DFT results

NbWS<sub>4</sub> (#187), N-on-S substitution (next to 3 W), substitution level 1/16
functional: PBE+D3(BJ)
lattice constant a: 3.212 Å
lattice constant c: 12.00 Å
mean distance from the doped site to its 3 nearest neighbours: 2.020 Å
change in volume per atom: -0.684 %

GaTaC<sub>2</sub> (#160)
functional: PBE0@PBE
theoretical smallest direct gap: 3.133 eV

Lu<sub>2</sub>Si<sub>4</sub>TaNbO<sub>16</sub> (#115)
functional: PBEsol
volume: 11 Å³/atom

zinc blende SiSn
functional: PET-OMat-S (machine-learned potential)
longitudinal speed of sound in a polycrystal: 4.803 km/s
transverse speed of sound in a polycrystal: 2.881 km/s
elastic Debye temperature: 312.5 K

Tl3AsSe3 (R3m), neutral Se vacancy, 28-atom cell, from the pure elements
functional: PBE
formation energy: 1.4 eV

W<sub>2</sub>MoGe<sub>2</sub>Si<sub>4</sub>(100) (#42), 4.6 Å thick
functional: rev-vdW-DF2
work function: 4.9 eV

Ge<sub>13</sub>Si<sub>3</sub> (#8), neutral vacancy on the Si sublattice (site 3 of 3), Ge-rich limit, 32-atom supercell
functional: revPBE
remark: doubtful: it includes the strain energy of another functional's geometry
formation energy: 2.0 eV

TiHf<sub>2</sub>NbSi<sub>4</sub> (#47)
functional: PBEsol
theoretical band gap: 0.0 eV

RbLaO<sub>2</sub>(11-20) (#166), 5.6 Å thick
functional: PET-OMat-S (machine-learned potential)
surface energy: 0.8 J/m2

Si2CGe (Pmn21), (100) surface, 6.9 Å film
functional: LDA
theoretical band gap: 0.3 eV

Sc<sub>4</sub>InGa(11-20) (#187), 9.9 Å thick
functional: PBE
surface energy: 1.1 J/m2

zinc-blende InSb (F-43m), (110) surface, 13.7 Å film
functional: PBE
theoretical band gap: 0.6 eV
experiment: bulk InSb (ZnS type, F-43m): band gap 0.17 eV (298 K)